PbZrO3 (Amm2); r²SCANh; electronic permittivity 5.20; lowest optical vibration at Γ -82 cm⁻¹; highest vibration at Γ, with the longitudinal shift 689 cm⁻¹ [lab value: PbZrO3 (Pbam): electronic permittivity = 4.8]
Ba4In2O7 (Cmcm); r²SCAN+rVV10; density 6.10 g/cm³; energy above competing phases 89 meV/atom; cohesive energy 5.07 eV/atom